Calculated properties

According to GFN1-xTB (tight binding), Pd6Se [R-3m] (-1% uniaxial strain along [1-100]) has an E_strain of 0.143 meV per atom and a stress along the uniaxial loading direction (positive for tension) of -0.257 GPa.

At the PET-OMat-S (machine-learned potential) level, HfTiAu2 [C2/m] (+3.6% uniaxial strain along [100]) shows an E_strain of 8.920 meV per atom and a stress along the uniaxial loading direction (positive for tension) of 4.333 GPa.

According to SevenNet-l3i5 (machine-learned potential), MnCaSb2 [P4/nmm] (+1.5% biaxial strain in the (001) plane) has an E_strain of 2.488 meV per atom and an average in-plane normal stress (+ tensile, − compressive) of 1.039 GPa.

At the MACE-MPA-0 (machine-learned potential) level, Zn5CdSSe5 [P3m1] (-2.4% uniaxial strain along [11-20]) shows an E_strain of 2.982 meV per atom and a stress along the uniaxial loading direction (positive for tension) of -1.661 GPa.

At the MACE-MPA-0 (machine-learned potential) level, A15 IrV3 [Pm-3n] (-2.4% biaxial strain in the (110) plane) shows an E_strain of 19.90 meV per atom and an average in-plane normal stress (+ tensile, − compressive) of -10.35 GPa.

At the DFT-PBEsol level, Mo3V2Nb4 [P-3m1] (-2% biaxial strain in the (0001) plane) (remark: doubtful) shows an E_strain of 7.837 meV per atom.

At the rev-vdW-DF2 level, GeSb4S7 [P-3m1] (+1.5% biaxial strain in the (0001) plane) shows an E_strain of 3.314 meV per atom and an average in-plane normal stress (+ tensile, − compressive) of 1.540 GPa.

According to PET-MAD-S 1.6 (machine-learned potential), ordered Ba0.5Sr0.5O [P-6m2] (+1% uniaxial strain along [11-20]) has an E_strain of 0.453 meV per atom and a stress along the uniaxial loading direction (positive for tension) of 0.825 GPa.

According to PET-OMat-S (machine-learned potential), AuNb [P4/mmm] (+1% biaxial strain in the (001) plane) has an E_strain of 2.510 meV per atom and an average in-plane normal stress (+ tensile, − compressive) of 2.321 GPa.

At the MACE-MPA-0 (machine-learned potential) level, wurtz-stannite GaCd2AgS4 (-3% biaxial strain in the (001) plane) shows an E_strain of 12.73 meV per atom and an average in-plane normal stress (+ tensile, − compressive) of -2.832 GPa.

According to DFT-r2SCAN, CuKRb2Cs2Sb2 [R-3m] (+2% biaxial strain in the (10-10) plane, other dimensions held) has an E_strain of 3.472 meV per atom and an average in-plane normal stress (+ tensile, − compressive) of 0.686 GPa.

At the PET-OMAD-S (machine-learned potential) level, NiCo2Fe3Mn6 [Cm] (+0.5% biaxial strain in the (001) plane) shows an E_strain of 0.767 meV per atom and an average in-plane normal stress (+ tensile, − compressive) of 2.421 GPa.

At the DFT-PBEsol level, Ag5SbS4 [C2/m] (+2% uniaxial strain along [100], other dimensions held) shows an E_strain of 2.794 meV per atom and a stress along the uniaxial loading direction (positive for tension) of 2.336 GPa.

According to DFT-PBEsol, tungstia (WO3) [Pm-3m] (+3% shear strain between [110] and [001]) has an E_strain of 2.565 meV per atom and a σ_shear of 2.097 GPa.

According to MACE-MPA-0 (machine-learned potential), ScLaO2Se [Cmcm] (+2.4% uniaxial strain along [100]) has an E_strain of 4.776 meV per atom and a stress along the uniaxial loading direction (positive for tension) of 3.509 GPa.

At the DFT-PBEsol level, WNb3Si2C6 [P3m1] (+3% shear strain between [11-20] and [0001]) shows an E_strain of 1.203 meV per atom and a σ_shear of 1.079 GPa.

According to PET-OMat-S (machine-learned potential), ordered MnSe0.5Te0.5 [Pmmn] (+3% biaxial strain in the (001) plane, other dimensions held) (remark: not the ground state) has an E_strain of 11.57 meV per atom and an average in-plane normal stress (+ tensile, − compressive) of 2.722 GPa.

According to PET-OMAD-S (machine-learned potential), boron antimonide (BSb) [P42/mnm] (+1.2% shear strain between [110] and [001]) has an E_strain of 0.472 meV per atom and a σ_shear of 0.673 GPa.

At the DFT-r2SCAN level, WCuRbO4 [I-4] (+1.5% biaxial strain in the (001) plane) shows an E_strain of 1.068 meV per atom and an average in-plane normal stress (+ tensile, − compressive) of 0.775 GPa.

According to MACE-MPA-0 (machine-learned potential), Cr3WNb4N4 [Amm2] (+0.5% uniaxial strain along [100]) has an E_strain of 0.267 meV per atom and a stress along the uniaxial loading direction (positive for tension) of 1.494 GPa.

At the DFT-PBEsol level, SnPb4S4Te [I4mm] (-0.5% uniaxial strain along [100]) shows an E_strain of 0.123 meV per atom and a stress along the uniaxial loading direction (positive for tension) of -0.264 GPa.

According to DFT-PBEsol, Al6Ga2N6AsP [Cm] (+2% uniaxial strain along [100]) has an E_strain of 3.948 meV per atom and a stress along the uniaxial loading direction (positive for tension) of 4.985 GPa.

According to SevenNet-0 (machine-learned potential), CuTcF6 [R-3] (+0.75% biaxial strain in the (0001) plane) has an E_strain of 0.088 meV per atom and an average in-plane normal stress (+ tensile, − compressive) of 0.133 GPa.

At the DFT-r2SCAN level, alpha-gallium sesquioxide [R-3c] (+1.5% shear strain between [0001] and [11-20]) shows an E_strain of 0.623 meV per atom and a σ_shear of 1.321 GPa.

At the DFT-PBEsol level, Ir8Te5S7 [P1] (+2.4% biaxial strain in the (001) plane) shows an E_strain of 19.64 meV per atom and an average in-plane normal stress (+ tensile, − compressive) of 6.889 GPa.

According to DFT-PBEsol, Cd3In [Pm-3m] (+2.4% biaxial strain in the (001) plane) (remark: doubtful) has an E_strain of 5.487 meV per atom.

According to EAM (force field), AuPtCu7 [Imm2] (+0.8% biaxial strain in the (100) plane) has an E_strain of 0.764 meV per atom and an average in-plane normal stress (+ tensile, − compressive) of 1.217 GPa.

According to DFT-r2SCAN, GaZn3Au4Ba2 [P-4m2] (+4.5% biaxial strain in the (001) plane) (remark: doubtful) has an E_strain of 18.06 meV per atom.

According to PET-MAD-S 1.6 (machine-learned potential), B11 CuTi (+1.5% shear strain between [110] and [001]) has an E_strain of 0.928 meV per atom and a σ_shear of 1.385 GPa.

According to PET-MAD-S 1.6 (machine-learned potential), AlGaPAs [P3m1] (+3% biaxial strain in the (0001) plane, other dimensions held) has an E_strain of 21.23 meV per atom and an average in-plane normal stress (+ tensile, − compressive) of 4.923 GPa.

At the DFT-r2SCAN level, monoclinic zirconium(IV) oxide [P21/c] (+2.25% shear strain between [100] and [010]) shows an E_strain of 2.482 meV per atom and a σ_shear of 2.935 GPa.

At the DFT-PBEsol level, FePt4Zn [P4/mmm] (-4.5% biaxial strain in the (001) plane) shows an E_strain of 68.56 meV per atom and an average in-plane normal stress (+ tensile, − compressive) of -18.83 GPa.